Calculated properties

SrCaAgAs [F-43m] was studied in DFT-PBEsol, where its longitudinal sound speed in the polycrystalline material equals 4.001 km/s, its aggregate shear-wave velocity VS equals 2.309 km/s and its Debye characteristic temperature from elastic data equals 260.5 K. Within GFN1-xTB (tight binding), AlGa₆YN₈ [P-42m] is found to have a frequency of the lowest Γ-point optical mode (negative values denote imaginary frequencies) of 56.15 cm-1. Within PET-MAD-S 1.6 (machine-learned potential), ordered Cs₀.₇₅Rb₀.₂₅NaSe₀.₅Te₀.₅ [I4mm] is found to have an enthalpy of formation of -1.28 eV atom⁻¹. Within GW (G0W0@r2SCAN), wurtzite MgSe [P63mc] is found to have a computed Eg (direct) of 4.488 eV. In the lab, MgSe (zincblende, F-43m) shows a band gap of 4.0 eV. Rb4KH5 [R-3m] was studied in DFT-HSE06, where its volume equals 26.4 Å^3/atom. Within DFT-r2SCAN, Y6SbAs3Se2 [C2] (remark: without LO-TO splitting) is found to have a highest phonon wavenumber at q = 0 (without LO–TO splitting) of 216 cm-1. Within DFT-r2SCAN, Al4AsSb3 [I-42m] is found to have a computed band gap of 1.43 eV. Nb₂FeBa₃O₉ [P-3m1] was studied in DFT-PBEsol, where its enthalpy of formation equals -2.77 eV atom⁻¹. Within MS-PBEl, Zr3Ti3SiAs2 [P-62m] (remark: doubtful: it includes the strain energy of another functional's geometry) is found to have an enthalpy of formation of -0.99 eV atom⁻¹. AlBN₂ [P-4m2] (at 5 GPa) was studied in WC, where its volume equals 7.9 Å^3/atom. Within DFT-r2SCAN, Ga₃P₂Sb [Cm] is found to have a volume of 22.9 Å^3/atom. Within vdW-DF-cx, PdPtZn10 [C2/m] is found to have a computed band gap of 0.00 eV. Within DFT-PBEsol, Mg₂YSi₂ [C2/m] is found to have a ρ(300 K) of 17.7 uOhm cm. Within DFT-r2SCAN, WO₃ (tungstia) [P-42₁m] (-2.25% biaxial strain in the (100) plane) is found to have a frequency of the lowest Γ-point optical mode (negative values denote imaginary frequencies) of 59.39 cm-1. Zn₂TiMg [Fm-3m] was studied in MACE-MPA-0 (machine-learned potential), where its volume equals 15.8 Å^3/atom. IrZn₃ [I4/mmm] (on the lattice of Zn3Al) was studied in DFT-r2SCAN, where its resistivity–mean free path product in the basal plane equals 11.54 10⁻¹⁶ Ω m² and its c-axis resistivity–mean free path product equals 8.747 10⁻¹⁶ Ω m².